Computed values

Ag2 Br1 I1 in P4/mmm; the RPA on the rivals' mixture (on PBEsol's orbitals); RPA energy with respect to decomposition products: 21 meV atom⁻¹